* monoclinic Sn3Te2I2 [C2/m]: HSE06 calculated bandgap energy 0.98 eV
* orthorhombic CuPdYLa [Amm2]: r2SCAN resistivity ρ at 300 K 38.1 micro-ohm cm
* tetragonal AgCuNb3 [I4mm]: PBEsol (remark: doubtful: it relaxed to a cell whose proportions differ from the given one's by over 8%) volume 16.3 A^3/atom
* rhombohedral In3BP4 [R3m]: PET-MAD-S 1.6 (machine-learned potential) formation energy from the elements -0.08 eV/atom
* orthorhombic Ga2La2O2Se3S [Pmc2_1]: HSE06 effective mass of electrons 0.53 m_e
* cubic PtHfSi [F-43m], pressurized to 2.5 GPa: SCAN+rVV10 calculated bandgap energy 1.66 eV
* monoclinic HfCaGeO5 [C2/c], +1% (001) biaxial strain: RS-DDH+SOC calculated minimum direct band gap 6.544 eV
* Pb2SeS3 [Fmm2]: r2SCAN calculated bandgap energy 0.18 eV